Calculated properties

Formula & Space group & Functional & Remark & Result & measured \\
\hline
tetragonal SnO(001)/orthorhombic MoO₃(100) heterojunction & - & r2SCAN+rVV10 with HSE06 band edges & - & valence band offset (SnO relative to MoO₃) 2.79 eV; conduction band offset (SnO relative to MoO₃) -0.176 eV & - \\
ZrNbAl6 & P4/mmm & DFT (r2SCAN) & - & bulk elastic modulus 122 GPa & - \\
Au(111) on La2SiO5(100) (X1 oxyorthosilicate structure) & - & r2SCAN+rVV10 & this method failed a lab check: a work of adhesion's change between two substrates & ideal work of separation 0.790 J m⁻²; adhesion work (no more than twice the surface energy of the metal) 0.794 J m⁻²; contact angle (CA) 111 degrees & - \\
MoSi2-type OsAl₂(001)/tetragonal MgF₂(110) heterojunction & - & r2SCAN+rVV10 with HSE06 band edges & - & valence band offset (OsAl₂ relative to MgF₂) 6.97 eV; conduction band offset (OsAl₂ relative to MgF₂) -1.63 eV & - \\
Al0.6875Ga0.3125As0.625P0.375/GaAs on GaAs(001) & - & HSE06 + spin-orbit coupling & - & conduction band offset (GaAs relative to Al₀.₆₈₇₅Ga₀.₃₁₂₅As₀.₆₂₅P₀.₃₇₅) -0.0816 eV; valence band offset (Al₀.₆₈₇₅Ga₀.₃₁₂₅As₀.₆₂₅P₀.₃₇₅ relative to GaAs) -0.520 eV; computed energy gap of Al₀.₆₈₇₅Ga₀.₃₁₂₅As₀.₆₂₅P₀.₃₇₅ 1.91 eV; computed energy gap of GaAs 1.30 eV & - \\
rock-salt niobium carbide & - & DFT (r2SCAN) & - & ρ_calc 7.74 g/cc; decomposition energy ΔE_d (compound minus competing phases) 8 meV atom⁻¹; atomisation energy per atom 7.65 eV/atom; total density of states (TDOS) at E_F 0.35 per eV per atom & density = 7780 kg/m³ (298 K), cohesive energy = 8.16 eV per atom (NaCl type) \\
In0.625Al0.25Ga0.125As/InAs0.4375P0.5625 on InAs0.4375P0.5625(001) & - & HSE06 + spin-orbit coupling & - & conduction band offset (InAs₀.₄₃₇₅P₀.₅₆₂₅ relative to In₀.₆₂₅Al₀.₂₅Ga₀.₁₂₅As) -0.0704 eV; valence band offset (In₀.₆₂₅Al₀.₂₅Ga₀.₁₂₅As relative to InAs₀.₄₃₇₅P₀.₅₆₂₅) 0.113 eV; computed energy gap of In₀.₆₂₅Al₀.₂₅Ga₀.₁₂₅As 0.834 eV; computed energy gap of InAs₀.₄₃₇₅P₀.₅₆₂₅ 0.876 eV & - \\
monoclinic Cu₂SnS₃(010)/cubic Ge(110) heterojunction & - & r2SCAN+rVV10 with HSE06 band edges & - & valence band offset (Cu₂SnS₃ relative to Ge) -0.393 eV; conduction band offset (Cu₂SnS₃ relative to Ge) -0.461 eV & - \\
fcc Pd(110) on top of orthorhombic LaOS(201), lattice match 4 & - & r2SCAN+rVV10 & - & shortest interfacial contact distance 2.06 Å; interface dipole potential 1.01 eV & - \\
tetragonal Ba₄As₂O(001)/hexagonal ZnO(101̄0) heterojunction & - & r2SCAN+rVV10 with HSE06 band edges & - & valence band offset (Ba₄As₂O relative to ZnO) 1.88 eV; conduction band offset (Ba₄As₂O relative to ZnO) 0.493 eV & - \\
cubic NaBr(110)/rhombohedral RbDyS₂(101̄4) heterojunction, lattice match 2 & - & r2SCAN+rVV10 with HSE06 band edges & 4f levels left out & valence band offset (NaBr relative to RbDyS₂) -1.92 eV; conduction band offset (NaBr relative to RbDyS₂) 0.282 eV & - \\
GaInTe₃ & Cc, no. 9 & DFT (r2SCAN) & - & ρ_calc 5.44 g/cc; decomposition energy ΔE_d (compound minus competing phases) 3 meV atom⁻¹; atomisation energy per atom 2.84 eV/atom & - \\